Compound  Symmetry  System  Theory  Remark  Result
reaction Ru(CH2CHCHCH2)(PhEt)* + O* → Ru(CH2CHCHCH)(PhEt)* + OH* on Ru(10-15) precovered with 5.9 O per nm²  -  1.69 nm² cell, PhEt: ethylbenzene  rev-vdW-DF2  the layer rearranges into a higher form than its reference, and a lower one may exist; the search may have missed a lower arrangement of the layer  C-H bond length in the transition state (breaking bond) 1.29 angstrom; H···O distance in the TS geometry (bond making) 1.40 angstrom; ν_imag of the transition state (magnitude, slab frozen) 1101 cm⁻¹; q_Bader(ads) at the TS -0.86 e; ZPE difference between transition state and initial state -0.10 eV
interstitial H near the interface of ZrO2/SiO2 on Si(001)  -  0.7 Å into the amorphous SiO2 from interface 2, the first interface of SiO2 with ZrO2, bonded to 1 O at charge +1, bonded to 2 Zr at charge -1  HSE06 hybrid DFT  one site in one model; one charge is only metastable; the H stays a proton, with its electrons on the stack's own atoms; this method missed its lab check; includes rebonding  ΔQ (+1/0) 11.7 amu^½ Å
amorphous Ga-Zn-O with Ga:Zn = 1:5  -  O atom (neighbours Zn at 1.88 Å (which has 3 O), Ga at 1.94 Å (4 O), Zn at 2.13 Å (5 O), Zn at 2.15 Å (4 O); 2.12 Å from the defect) at an O vacancy (charge +2; the missing O was bonded to 4 Zn; nearest metals Zn at 1.9 Å, Zn at 2.0 Å, Zn at 2.3 Å, Zn at 2.4 Å and Ga at 2.9 Å)  HSE06 ΔSCF on r²SCAN geometries  not checked against measurements; a learned potential made the glass; without the cell's charged background, about 0.2 eV higher per unit of positive charge  O 1s chemical shift in binding energy, referenced to the average of all O sites in the defect-free film 0.61 eV
F-exchanged β-Si3N4(0001) (6.0 NH2 and 6.0 NH per nm², 4.0 NH2→F exchanges per nm²)  -  one impact of a neutral 25 eV Ar atom, normal impact, aimed 0.1 Å from the top Si atom, perpendicular distances of the path 0.54 Å to H 0.8 Å above the top and 0.95 Å to N level with the top, slab temperature 0 K, depth zero at the host's highest atom, positive into the slab, negative above  r²SCAN molecular dynamics  the total energy wasn't well conserved; one trajectory, not a mean  substrate kinetic energy E_k at 1.2 fs 0.00 eV; substrate kinetic energy E_k at 7.1 fs 0.00 eV; substrate kinetic energy E_k at 13 fs 0.03 eV; substrate kinetic energy E_k at 19.1 fs 1.12 eV; substrate kinetic energy E_k at 26.2 fs 5.01 eV; substrate kinetic energy E_k at 34.8 fs 8.63 eV
β-gallia  C2/m, monoclinic  mercury substitutional on gallium, charge +1, spin 1, on the Ga site with 6 O at a mean 2.00 Å, about Cs symmetry, nucleus: Ga with 6 O at 1.91 to 2.13 Å, 3.19 Å from the atom with the most spin, mean of 2 alike  PBEsol on HSE06 geometries  the isotropic part lacks core polarization  gallium-69 contact hyperfine constant -16.3 MHz; b(⁶⁹Ga) (axial hf term, A∥ = a + 2b) -0.14 MHz
In–N bond breaking in InF2(H2O)-NHIn(OH)2(H2O) (InN model cluster) by H2O2(aq) with its O–O bond retained  -  3 additional explicit water molecules, 1 M etchant, pathway in which the metal first binds the incoming group  ωB97M-V/SMD//B3LYP-D4  this method missed its lab check; includes the metal's uptake of water; the metal may hold too few waters; forms with a further bridge, which can be much lower, were left out  ΔG(separated reactants → reactant complex) at 25 °C -52.3 kJ mol⁻¹; Gibbs free energy change at 25 °C from the separated reactants to transition state 1 (In-O bond-forming step) -23.6 kJ mol⁻¹; relative Gibbs energy ΔG of the intermediate (bond uncleaved, incoming non-water group bound to the metal, 25 °C, separated reactants as zero) -46.9 kJ mol⁻¹; ΔG_TS2 (In-N breaking + 2 H transfers, T = 25 °C, relative to the free reactants) 18.9 kJ mol⁻¹; ΔG_PC relative to isolated reactants (T = 25 °C) -60.8 kJ mol⁻¹
the reactant complex of the gas-phase protolysis GaF3 + CH3CH2OH → Ga(CH3CH2O)F2 + HF  -  singlet  PW6B95-D3(BJ)//ωB97X-D3(BJ)  not checked against measurements  enthalpy at 298 K with respect to the infinitely separated reactants -123.7 kJ mol⁻¹
interstitial H near the interface of HfO2 on In-terminated InP(001)  -  4.5 Å into the InP from interface 2, the lower cation-terminated (001) face of InP against HfO2, bonded to 1 H at charge +1, bonded to 1 In at charge -1  TASK  one site in one model; shallow levels aren't counted; the defect moves or rebonds away from this site; its depth differs with its charge  stable charge state across the InP band gap 1 e
hexagonal dipalladium silicide (Pd2Si)  P-62m, hexagonal  freestanding 0.32-nm-thick (11-20)-oriented thin film, thickness: 5 atomic layers, non-equivalent faces, top termination: Pd, cut 0.44 Å above the next Pd layer, T = 300 K, J ∥ [1-100]  r2SCAN meta-GGA  not checked against measurements  ballistic conductance per unit width for a Fermi level shift of -0.1 eV 1.22 G₀/nm; ballistic conductance per unit width for a Fermi level shift of +0.1 eV 1.97 G₀/nm; ballistic conductance per unit width for a Fermi level shift of +0.2 eV 2.35 G₀/nm
bare NiSi (010) substrate (Pnma axes, b < a, c)  -  surface Si atom (bonded to 4 Ni and Si, and to O of the adsorbate; 0.1 Å above the adsorbate-free surface's top heavy atom) beside intact adsorbed HCHO, adsorption density 0.89 nm⁻²  RPBE ΔSCF on r²SCAN+rVV10 geometries  its lab check passed, but had no case like this; the thin slab distorts; the surface is metastable, as it has a lower form  E_B(Si 2p3/2) (E_F = 0, calibrated to one experimental line) 99.81 eV; ΔBE(Si 2p3/2) vs. the substrate peak 0.14 eV
La2Si2O7 (amorphous)  -  reaction La-O + CH3OH → La-OCH3 + H-O of one molecule with one La-O bond, one representative 2.74 Å bond, the attacked lanthanum having 7 O neighbours and the leaving O having 4 La neighbours at 94°, 105° and 133° from the bond, before exposure to the molecule  r²SCAN+rVV10  a learned potential made the glass  Bader charge on the attacked La atom 2.26 e; Bader charge of the leaving oxygen -1.36 e
Hf(NH2)Br3(ad) → Hf(HBr)(NH)Br2(ad) on HfN(100) (Hf/N-terminated)  -  -  harmonic transition-state theory on r²SCAN+rVV10//rev-vdW-DF2  the same calculation in rev-vdW-DF2 missed its lab check on barriers  base-10 logarithm of the forward reaction rate constant in s⁻¹ at 200 °C -18.8; base-10 logarithm of the forward reaction rate constant in s⁻¹ at 300 °C -12.9; base-10 logarithm of the forward reaction rate constant in s⁻¹ at 400 °C -8.8; log10(k_−1/s⁻¹), reverse step, T = 300 °C 11.0